Simulation summary

orthorhombic nickel iridium silicide (NiIrSi) [Pnma, #62] was studied in r2SCAN meta-GGA, where its blueshift of the highest-frequency Raman-active mode under 1% linear compression equals 20.8 cm-1.
tetragonal lead manganese titanium oxide (Pb2MnTiO6) [I4mm, #107] was studied in r2SCAN+U, where its mean atomic volume equals 11.8 Å³/atom.
Cu2In3Sn [R3m] was studied in r2SCAN meta-GGA, where its formation energy from the elements equals -0.05 eV per atom.
Within r2SCAN+rVV10, the (01-18) surface of KIn2Sb2 [R-3m] is found to have a surface energy per unit area of 0.32 J/m^2.